Computed values

Zr3Rh2Si4 (zirconium rhodium silicide) (space group C2/m)
functional: r2SCAN meta-GGA
ħω_p (intraband, unscreened): 2.92 eV
smallest principal Drude plasma energy ħω_p: 2.19 eV
lowest plasmon frequency: 18.49 eV
opaque-surface solar absorptance α_sol: 45 %
light transmittance τv of a 10 nm layer: 24 %
hyperbolic spectral bandwidth Δ(ħω): 0.00 eV

intermetallic Y2RuSn2 (space group Ibam)
functional: r2SCAN meta-GGA
ħω_p (intraband, unscreened): 2.48 eV
smallest principal Drude plasma energy ħω_p: 2.00 eV
lowest plasmon frequency: 13.71 eV
opaque-surface solar absorptance α_sol: 48 %
light transmittance τv of a 10 nm layer: 32 %
hyperbolic spectral bandwidth Δ(ħω): 0.00 eV

intermetallic TiPt5 (space group Cmmm)
functional: r2SCAN meta-GGA
ħω_p (intraband, unscreened): 4.73 eV
smallest principal Drude plasma energy ħω_p: 3.91 eV
−ε′/ε″ (633 nm): 0.07
opaque-surface solar absorptance α_sol: 34 %
light transmittance τv of a 10 nm layer: 10 %
hyperbolic spectral bandwidth Δ(ħω): 0.00 eV

intermetallic Sc2PdPt9 (space group P4/mmm)
functional: r2SCAN meta-GGA
ħω_p (intraband, unscreened): 4.40 eV
smallest principal Drude plasma energy ħω_p: 3.42 eV
opaque-surface solar absorptance α_sol: 34 %
light transmittance τv of a 10 nm layer: 15 %
hyperbolic spectral bandwidth Δ(ħω): 0.00 eV
mean interband ε″ (800–2500 nm): 51

As4SY5 (space group Immm)
functional: r2SCAN meta-GGA
ħω_p (intraband, unscreened): 3.48 eV
smallest principal Drude plasma energy ħω_p: 3.31 eV
lowest plasmon frequency: 1.09 eV
width of the transparent region above the plasmon frequency: 0.38 eV
opaque-surface solar absorptance α_sol: 64 %
light transmittance τv of a 10 nm layer: 46 %

C3OS4Sc8 (space group R-3m)
functional: r2SCAN meta-GGA
ħω_p (intraband, unscreened): 3.74 eV
smallest principal Drude plasma energy ħω_p: 3.47 eV
lowest plasmon frequency: 1.28 eV
width of the transparent region above the plasmon frequency: 0.26 eV
opaque-surface solar absorptance α_sol: 63 %
light transmittance τv of a 10 nm layer: 48 %

Pd6Cu5Se (palladium copper selenide) (space group Immm)
functional: r2SCAN meta-GGA
ħω_p (intraband, unscreened): 3.20 eV
smallest principal Drude plasma energy ħω_p: 2.91 eV
−ε′/ε″ (633 nm): 0.38
opaque-surface solar absorptance α_sol: 37 %
light transmittance τv of a 10 nm layer: 25 %
hyperbolic spectral bandwidth Δ(ħω): 0.00 eV

intermetallic WIrPt (space group Imm2)
functional: r2SCAN meta-GGA
ħω_p (intraband, unscreened): 6.36 eV
smallest principal Drude plasma energy ħω_p: 3.89 eV
opaque-surface solar absorptance α_sol: 37 %
light transmittance τv of a 10 nm layer: 12 %
hyperbolic spectral bandwidth Δ(ħω): 0.00 eV
mean interband ε″ (800–2500 nm): 31